Computed values

potassium scandium oxide KScO2 (R-3m), (0001) in-plane biaxial strain of +1.6%
functional: PBE
remark: doubtful
E_strain: 5.291 meV/atom

hafnium titanium oxide HfTi3O8 (Cm), +2.25% shear deformation between [100] and [010]
functional: GFN1-xTB (tight binding)
E_strain: 0.587 meV/atom
shear stress component: 0.787 GPa

gallium aluminum oxide Ga3AlO6 (Cm), +2% axial strain in the [010] direction
functional: PET-MAD-S 1.6 (machine-learned potential)
E_strain: 3.374 meV/atom
tension-positive uniaxial stress: 5.316 GPa

ZrMo5N6 (C2/m), +0.8% biaxial strain in the (001) plane
functional: PET-OMAD-S (machine-learned potential)
E_strain: 2.195 meV/atom
average in-plane stress (σxx + σyy)/2 (tensile > 0): 4.226 GPa